First-principles data

formula; space group; case; functional; result; lab value
K2VMnH6; Fm-3m; -; r2SCAN+rVV10; "volumetric mass density 2.65 g/cm³; energy relative to competing phases 32 meV atom⁻¹; cohesion energy 2.66 eV/atom"; -
Bi2Ni2O5; P2, no. 3; -; r2SCAN+U+rVV10; "volumetric mass density 7.98 g/cm³; energy relative to competing phases 57 meV atom⁻¹"; -
Ba3Ni2O5; Cmce, no. 64; -; r2SCAN+U; "volumetric mass density 5.87 g/cm³; energy relative to competing phases 102 meV atom⁻¹"; -
CrZrO4; I4_1md, no. 109; -; r2SCAN; "volumetric mass density 5.15 g/cm³; energy relative to competing phases 153 meV atom⁻¹; cohesion energy 6.23 eV/atom"; -
Nb5Te8; P2/m, no. 10; -; r2SCAN+rVV10; "volumetric mass density 7.43 g/cm³; cohesion energy 4.67 eV/atom; electronic density of states at the Fermi level N(EF) 0.426 per eV per atom"; -
Y5AsP3; R3m, no. 160; -; HSE06; "volumetric mass density 4.53 g/cm³; energy relative to competing phases 34 meV atom⁻¹"; -
Ag2AuF6; P4_2/m, no. 84; -; r2SCAN; "volumetric mass density 5.72 g/cm³; cohesion energy 2.79 eV/atom"; -
Zn3Be2O5; P2_1/c, no. 14; -; r2SCAN; "volumetric mass density 4.97 g/cm³; energy relative to competing phases 62 meV atom⁻¹; cohesion energy 4.73 eV/atom"; -
ZrWC2; R-3m, no. 166; -; r2SCAN; "volumetric mass density 10.81 g/cm³; energy relative to competing phases 115 meV atom⁻¹; cohesion energy 7.70 eV/atom; electronic density of states at the Fermi level N(EF) 0.27 per eV per atom"; -
TiWO5; P2_1/c, no. 14; NM calculation; r2SCAN+rVV10; "volumetric mass density 6.67 g/cm³; cohesion energy 6.70 eV/atom"; -
t-zirconia; -; NM calculation; r2SCAN+rVV10; "volumetric mass density 6.09 g/cm³; cohesion energy 7.67 eV/atom"; "ZrO2 (phase not stated): cohesive energy = 7.573 eV per atom (heats of formation); ZrO2 (tetragonal, P42/nmc): density = 6.1 g/cm³ (high-temperature form)"
CuHgO2; I41/a; -; r2SCAN+U; "volumetric mass density 9.56 g/cm³; energy relative to competing phases 41 meV atom⁻¹"; -
CaAg2WS4; P-1; -; r2SCAN; "volumetric mass density 5.64 g/cm³; energy relative to competing phases 67 meV atom⁻¹; cohesion energy 4.39 eV/atom"; -
GaZrTaN4; Pnma, no. 62; NM calculation; r2SCAN; "volumetric mass density 7.76 g/cm³; cohesion energy 6.21 eV/atom"; -
Nb4Si3; C2/c; -; r2SCAN; "volumetric mass density 6.83 g/cm³; energy relative to competing phases 39 meV atom⁻¹; cohesion energy 6.34 eV/atom; electronic density of states at the Fermi level N(EF) 0.50 per eV per atom"; -
lithium nitrate; P6_122, no. 178; -; r2SCAN; "volumetric mass density 1.33 g/cm³; energy relative to competing phases 60 meV atom⁻¹; cohesion energy 3.95 eV/atom"; LiNO3 (hexagonal, R-3c): density = 2.38 g/cm³
Mg2(SO4)S; Pna21; -; r2SCAN; "volumetric mass density 2.31 g/cm³; energy relative to competing phases 115 meV atom⁻¹; cohesion energy 4.52 eV/atom"; -
NbPd3Te3; C2/m; -; r2SCAN+rVV10; "volumetric mass density 8.81 g/cm³; energy relative to competing phases 29 meV atom⁻¹; cohesion energy 4.38 eV/atom; electronic density of states at the Fermi level N(EF) 0.47 per eV per atom"; -
MgTi4Mn2; R-3m, no. 166; -; r2SCAN; "volumetric mass density 4.50 g/cm³; energy relative to competing phases 79 meV atom⁻¹; cohesion energy 3.84 eV/atom; electronic density of states at the Fermi level N(EF) 0.76 per eV per atom"; -
WMo2C3; P-62m, no. 189; -; r2SCAN; "volumetric mass density 10.99 g/cm³; energy relative to competing phases 1 meV atom⁻¹; cohesion energy 7.18 eV/atom; electronic density of states at the Fermi level N(EF) 0.18 per eV per atom"; -
Pt3AgO; P4/nmm, no. 129; -; r2SCAN; "volumetric mass density 15.80 g/cm³; energy relative to competing phases 313 meV atom⁻¹; cohesion energy 4.47 eV/atom; electronic density of states at the Fermi level N(EF) 0.76 per eV per atom"; -
MoAl4C3; R-3m, no. 166; -; r2SCAN; "volumetric mass density 4.05 g/cm³; energy relative to competing phases 77 meV atom⁻¹; cohesion energy 5.51 eV/atom; electronic density of states at the Fermi level N(EF) 0.15 per eV per atom"; -
CrRuSbO6; P4_2nm, no. 102; -; r2SCAN+U; "volumetric mass density 6.37 g/cm³; energy relative to competing phases 6 meV atom⁻¹"; -
Zr2Mn5Sn3; R3m, no. 160; -; r2SCAN; "volumetric mass density 7.25 g/cm³; energy relative to competing phases 124 meV atom⁻¹; cohesion energy 3.89 eV/atom; electronic density of states at the Fermi level N(EF) 0.37 per eV per atom"; -